DFT results

Ti2FeIr2CuGa2 [P-4m2], -0.5% biaxial strain in the (001) plane
functional: GGA-PBEsol
volume per atom: 14 Å3/atom

NiCu [Pm-3m]
functional: DFT-LDA
remark: doubtful: it includes the strain energy of another functional's geometry
formation energy per atom: 0.1 eV atom⁻¹

CaMnAs [P4/nmm], at 4.5 GPa
functional: HSE
total magnetic moment per atom: 1.3 Bohr magnetons per atom

Ag2CdGeS3Te [Pc]
functional: PET-OMAD-S (machine-learned potential)
modulus of rigidity (Hill average): 14.38 GPa
polycrystalline Young's modulus (Hill): 37.90 GPa
highest Γ-point phonon frequency of the simulation cell: 366.3 cm^-1
E − E(Cm ordering): 2.689 meV/atom
Poisson's ratio (Voigt–Reuss–Hill average): 0.318
longitudinal wave speed cL in a polycrystal: 3.159 km/s